Simulation summary

amorphous oxide with a metal composition of In:Ga:Zn = 2:3:1, O atom (neighbours Ga at 1.89 Å (which has 4 O), Ga at 1.92 Å (4 O), Zn at 2.10 Å (4 O); 1.84 Å from the defect) at an O vacancy holding one H (charge +1; as H on metal; the missing O was bonded to 2 Ga and 1 Zn; nearest metals Ga at 1.7 Å, Zn at 2.2 Å, Ga at 2.2 Å, Zn at 2.8 Å and Ga at 3.2 Å) by r2SCAN (remark: not checked against measurements; a learned potential made the glass; includes a lasting rearrangement of the glass; without the cell's charged background, about 0.2 eV higher per unit of positive charge; with the core hole its sign may differ) => initial-state O 1s core-level binding energy shift relative to the O average in the defect-free film 1.02 eV, defect-induced initial-state shift in the O 1s binding energy of the same atom 0.75 eV
amorphous Ga-Zn-O with Ga:Zn = 1:5, O atom (bonded to 4 Zn; 2.86 Å from the defect) at interstitial H (charge +1; as a hydroxyl; nearest metals Zn at 2.5 Å, Zn at 2.5 Å, Ga at 2.7 Å, Zn at 2.9 Å and Zn at 3.3 Å) by r2SCAN (remark: not checked against measurements; a learned potential made the glass; without the cell's charged background, about 0.2 eV higher per unit of positive charge; with the core hole its sign may differ) => initial-state O 1s core-level binding energy shift relative to the O average in the defect-free film 0.03 eV, defect-induced initial-state shift in the O 1s binding energy of the same atom 0.09 eV
amorphous Ga-Zn-O with Ga:Zn = 5:1, O atom (bonded to 2 Ga and 1 Zn; 2.76 Å from the defect) at an O vacancy (charge 0; the missing O was bonded to 3 Ga; nearest metals Ga at 1.5 Å, Ga at 1.6 Å, Ga at 2.2 Å, Ga at 3.1 Å and Zn at 3.5 Å) by r2SCAN (remark: not checked against measurements; a learned potential made the glass; with the core hole its sign may differ) => initial-state O 1s core-level binding energy shift relative to the O average in the defect-free film -0.05 eV, defect-induced initial-state shift in the O 1s binding energy of the same atom 0.05 eV
amorphous In-Ga-O with In:Ga = 2:1, O atom (bonded to 4 In; 2.87 Å from the defect) at an O vacancy (charge 0; the missing O was bonded to 4 In; nearest metals In at 1.6 Å, In at 2.2 Å, In at 2.2 Å, In at 2.6 Å and In at 3.6 Å) by r2SCAN (remark: not checked against measurements; a learned potential made the glass; with the core hole its sign may differ) => initial-state O 1s core-level binding energy shift relative to the O average in the defect-free film 0.62 eV, defect-induced initial-state shift in the O 1s binding energy of the same atom 0.30 eV
amorphous Ga-Zn oxide (Ga:Zn = 2:1), O atom (neighbours Ga at 1.82 Å (which has 4 O), Ga at 1.83 Å (4 O), Zn at 2.03 Å (4 O)), defect-free, quenched sample 3 by r2SCAN (remark: not checked against measurements; a learned potential made the glass) => initial-state O 1s core-level binding energy shift relative to the O average in the defect-free film 0.00 eV
amorphous In-Ga oxide (In:Ga = 1:5), O atom (bonded to 3 Ga; 3.85 Å from the defect) at interstitial H (charge -1; as a hydroxyl; nearest metals Ga at 2.3 Å, Ga at 2.5 Å, Ga at 2.6 Å, Ga at 2.7 Å and Ga at 2.7 Å) by r2SCAN (remark: not checked against measurements; a learned potential made the glass; metals trap two of the electrons, and in HSE06 such forms are almost never as stable as charge +1; includes a lasting rearrangement of the glass; without the cell's charged background, about 0.2 eV higher per unit of positive charge; with the core hole its sign may differ) => initial-state O 1s core-level binding energy shift relative to the O average in the defect-free film -0.48 eV, defect-induced initial-state shift in the O 1s binding energy of the same atom -0.53 eV
amorphous In-Zn-O with In:Zn = 2:1, O atom (bonded to 4 In; 3.16 Å from the defect) at interstitial H (charge +1; as a hydroxyl; nearest metals Zn at 2.4 Å, In at 2.5 Å, Zn at 2.5 Å, In at 2.9 Å and Zn at 3.1 Å) by r2SCAN (remark: not checked against measurements; a learned potential made the glass; without the cell's charged background, about 0.2 eV higher per unit of positive charge; with the core hole its sign may differ) => initial-state O 1s core-level binding energy shift relative to the O average in the defect-free film -0.69 eV, defect-induced initial-state shift in the O 1s binding energy of the same atom 0.19 eV
amorphous oxide with a metal composition of In:Ga:Zn = 1:2:1, O atom (bonded to 1 In and 2 Ga; 3.21 Å from the defect) at interstitial H (charge +1; as a hydroxyl; nearest metals Ga at 2.3 Å, Ga at 2.6 Å, In at 2.7 Å, Ga at 2.8 Å and In at 3.0 Å) by r2SCAN (remark: not checked against measurements; a learned potential made the glass; without the cell's charged background, about 0.2 eV higher per unit of positive charge; with the core hole its sign may differ) => initial-state O 1s core-level binding energy shift relative to the O average in the defect-free film 0.17 eV, defect-induced initial-state shift in the O 1s binding energy of the same atom 0.19 eV
amorphous In-Ga-Zn oxide (In:Ga:Zn = 1:3:6), O atom (bonded to 2 Ga and 1 Zn; 3.60 Å from the defect) at interstitial H (charge +1; as a hydroxyl; nearest metals Ga at 2.4 Å, Ga at 2.5 Å, Zn at 2.6 Å, Zn at 2.7 Å and Ga at 2.9 Å) by r2SCAN (remark: not checked against measurements; a learned potential made the glass; without the cell's charged background, about 0.2 eV higher per unit of positive charge; with the core hole its sign may differ) => initial-state O 1s core-level binding energy shift relative to the O average in the defect-free film 0.01 eV, defect-induced initial-state shift in the O 1s binding energy of the same atom 0.20 eV
amorphous oxide with a metal composition of In:Ga:Zn = 3:2:1, O atom (bonded to 3 In and 1 Zn; 2.79 Å from the defect) at an O vacancy with one H 2.4 Å away (charge -1; as H on metal; the missing O was bonded to 1 In, 1 Ga and 2 Zn; the metals nearest to the vacant site are In at 1.7 Å, In at 1.9 Å, Ga at 2.5 Å, In at 2.5 Å and In at 3.4 Å) by r2SCAN (remark: not checked against measurements; a learned potential made the glass; it may ionize in a larger cell; metals trap two of the electrons, and in HSE06 such forms are almost never as stable as charge +1; without the cell's charged background, about 0.2 eV higher per unit of positive charge; with the core hole its sign may differ) => initial-state O 1s core-level binding energy shift relative to the O average in the defect-free film -0.16 eV, defect-induced initial-state shift in the O 1s binding energy of the same atom -0.19 eV
amorphous In-Ga-Zn oxide (In:Ga:Zn = 2:1:3), O atom (bonded to 2 In and 2 Zn; 3.80 Å from the defect) at an O vacancy holding one H (charge -1; as H on metal; the missing O was bonded to 3 In and 1 Zn; nearest metals In at 2.0 Å, Zn at 2.4 Å, In at 2.4 Å, In at 2.5 Å and Zn at 2.9 Å) by r2SCAN (remark: not checked against measurements; a learned potential made the glass; metals trap two of the electrons, and in HSE06 such forms are almost never as stable as charge +1; includes a lasting rearrangement of the glass; without the cell's charged background, about 0.2 eV higher per unit of positive charge; with the core hole its sign may differ) => initial-state O 1s core-level binding energy shift relative to the O average in the defect-free film -0.23 eV, defect-induced initial-state shift in the O 1s binding energy of the same atom 0.08 eV
amorphous In-Ga-O with In:Ga = 1:1, O atom (bonded to 3 In; 3.12 Å from the defect) at an O vacancy holding one H (charge +1; as H on metal; the missing O was bonded to 2 In and 1 Ga; nearest metals Ga at 1.7 Å, In at 2.2 Å, In at 2.3 Å, In at 3.6 Å and In at 3.7 Å) by r2SCAN (remark: not checked against measurements; a learned potential made the glass; without the cell's charged background, about 0.2 eV higher per unit of positive charge; with the core hole its sign may differ) => initial-state O 1s core-level binding energy shift relative to the O average in the defect-free film -0.30 eV, defect-induced initial-state shift in the O 1s binding energy of the same atom -0.01 eV